Simulation summary

formula, case, functional, remark, ΔE_seg from a bulk Mo interstitial site (negative = attractive) [eV]
O at the [1-10] Σ19 (116) symmetric tilt grain boundary in bcc Mo, "solute swapped for a Mo atom 0.2 Å from the plane of the boundary, one per 0.61 nm² of boundary area", DFT-r2SCAN, this method missed its lab check; the solute relaxes over 1 Å off that site, -1.92